Cd2PtO4 (space group #65) | r2SCAN | ΔHf: -1.04 eV/atom
Rb2GeBr3Cl2I (space group #1) | optB88-vdW (remark: doubtful: it includes the strain energy of another functional's geometry) | ΔHf: -1.43 eV/atom
W3MoSi2 (space group #42) | r2SCAN | ΔHf: -0.18 eV/atom
CsY2TlSe4 (space group #187) | HSE06 | ΔHf: -1.77 eV/atom
Sr3CaO4 (space group #65) | WC | ΔHf: -3.02 eV/atom
Pd6NiAl2 (space group #69) | r2SCAN | ΔHf: -0.57 eV/atom
K2TaNbO6 (space group #160) | PBEsol | ΔHf: -2.67 eV/atom
LaTaP2 (space group #166) | HSE06 (remark: doubtful: it includes the strain energy of another functional's geometry) | ΔHf: -1.18 eV/atom
MgSnCl6 (space group #149) | HSE06 | ΔHf: -1.26 eV/atom
AgCu2AsSe4 (space group #121) | PBEsol+D3(BJ) (remark: doubtful: it includes the strain energy of another functional's geometry) | ΔHf: 0.00 eV/atom
Ba2TcS4 (space group #139) | SevenNet-l3i5 (machine-learned potential) | ΔHf: -1.33 eV/atom
Sn5HgSe6 (space group C2/m) | r2SCAN-L (remark: doubtful: it includes the strain energy of another functional's geometry) | ΔHf: -0.35 eV/atom